{"compound": "tetragonal Ti5Se4 (titanium selenide)", "space_group": "I4/m", "system": "Li replacing Ti (12-fold site), 10% Li", "method": "rev-vdW-DF2", "density of states within about 0.4 eV of the Fermi level [states/eV per atom]": 0.741}
{"compound": "orthorhombic intermetallic Mg2La3Au3Sn", "space_group": "Amm2", "system": "(010) surface, 6.5 Å film", "method": "r2SCAN+SOC", "density of states within about 0.2 eV of the Fermi level [states/eV per atom]": 0.900}
{"compound": "tetragonal intermetallic MgHfIr2", "space_group": "P4/mmm", "system": "Zn replacing Mg, 1 in 8", "method": "HSE06", "remark": "doubtful: it includes the strain energy of another functional's geometry", "substitution energy [eV]": 0.4}
{"compound": "hexagonal ScZrSnC (scandium zirconium tin carbide)", "space_group": "P-6m2", "method": "HSE06", "remark": "doubtful: it includes the strain energy of another functional's geometry", "formation energy [eV/atom]": -0.9}
{"compound": "orthorhombic MgCd2Hg2S5 (magnesium cadmium mercury sulfide)", "space_group": "Imm2", "system": "(100) surface, 8.2 Å film", "method": "r2SCAN", "electron affinity [eV]": 4.5}
{"compound": "tetragonal HfMoN (hafnium molybdenum nitride)", "space_group": "P4/nmm", "method": "r2SCAN", "density of states within about 0.2 eV of the Fermi level [states/eV per atom]": 0.361}
{"compound": "CaPtSi", "space_group": "P213", "system": "(001) surface, 6.3 Å film", "method": "r2SCAN", "mean distance to the nearest neighbour [Å]": 2.523, "distance between the film's outermost nuclei [Å]": 5.188, "shortest distance between two atoms [Å]": 2.265}
{"compound": "tetragonal Ba2HfO4 (barium hafnium oxide)", "space_group": "I4/mmm", "system": "(001) surface, 6.7 Å film", "method": "MACE-MPA-0 (machine-learned potential)", "surface energy [J/m2]": 0.5}
{"compound": "hexagonal Nb2WAlC2 (niobium tungsten aluminum carbide)", "space_group": "P63mc", "system": "neutral C-site vacancy (next to 3 Nb and 3 W), 48-atom cell, from the pure elements", "method": "PBEsol", "formation energy [eV]": 0.5}
{"compound": "cubic intermetallic ScTiCo2", "space_group": "Fm-3m", "method": "optPBE-vdW", "magnetic moment [μB/atom]": 0.2}
{"compound": "tetragonal CaAl2Te4 (calcium aluminum telluride)", "space_group": "P4/nbm", "system": "(100) surface, 4.0 Å film", "method": "GAM", "surface energy [J/m2]": 0.1}
{"compound": "hexagonal Ni3Sn", "system": "Li replacing Sn, 1 in 6", "method": "r2SCAN", "density of states within about 0.4 eV of the Fermi level [states/eV per atom]": 1.042}